Computed values

Bi incorporated on the Nb sublattice (Bi_Nb) in trigonal NbWS3Se in P3m1, no. 156 (1 of 4 replaced) was studied in PBE+D3(BJ), where its N(E) within ~0.4 eV of EF equals 0.279 states/eV per atom.
In experiments on FeCO3 (R-3c), the ordered moment is 5 μB (calcite type, for Fe, neutron diffraction). Within DFT-PBEsol, siderite (FeCO3) in R-3c is found to have a N(E) within ~0.4 eV of EF of 0.655 states/eV per atom, a spin polarisation near the Fermi level of -99.98 % and a largest atomic spin magnetic moment of 3.587 Bohr magnetons.
In incorporated on the Mg sublattice (In_Mg) (next to 10 Mg and 2 Sb) in orthorhombic Mg6CuSb in Amm2, no. 38 (4.17% In substitution) was studied in r²SCAN+rVV10, where its N(E) within ~0.4 eV of EF equals 0.308 states/eV per atom.
Br incorporated on the Se sublattice (Br_Se) (site 4 of 4) in trigonal Pt3S2Se4 in P3m1, no. 156 (3.57% Br substitution) was studied in PBE+D3(BJ), where its N(E) within ~0.4 eV of EF equals 0.246 states/eV per atom.
B incorporated on the C sublattice (B_C) (site 2 of 2) in trigonal Si2CGe in P3m1, no. 156 (25% B substitution) was studied in DFT (r2SCAN), where its N(E) within ~0.4 eV of EF equals 0.129 states/eV per atom.
Within DFT (LDA), face-centered cubic Pd (remark: doubtful) is found to have a N(E) within ~0.4 eV of EF of 1.676 states/eV per atom.
tetragonal Si4C3Ge in P-4m2, no. 115 was studied in DFT-PBEsol, where its N(E) within ~0.4 eV of EF equals 0.174 states/eV per atom.
cubic TiNbCo4 in F-43m, no. 216 was studied in DFT-PBEsol, where its N(E) within ~0.4 eV of EF equals 1.438 states/eV per atom, its spin polarisation near the Fermi level equals -10.15 % and its largest atomic spin magnetic moment equals 0.423 Bohr magnetons.
hexagonal VMoN2 in P-6m2, no. 187 was studied in PW91, where its N(E) within ~0.4 eV of EF equals 0.485 states/eV per atom.
Within DFT (LDA), Bi incorporated on the Pb sublattice (Bi_Pb) in hexagonal TaPbS2 in P63/mmc, no. 194 (1 of 8 replaced) is found to have a N(E) within ~0.4 eV of EF of 0.283 states/eV per atom.
Pb substituting for Sb (4-fold site) in LaPd2Sb2 in P4/nmm (12.5% Pb) was studied in DFT-PBEsol, where its N(E) within ~0.4 eV of EF equals 0.449 states/eV per atom.
A neutral Sb-on-In antisite defect (Sb_In) (site 1 of 2) in trigonal In2GaSb3 in P3m1, no. 156 (in-plane biaxial strain of +2%, (0001) orientation (pseudocubic {111}), 24-atom simulation cell) was studied in DFT-PBEsol, where its N(E) within ~0.4 eV of EF equals 0.184 states/eV per atom.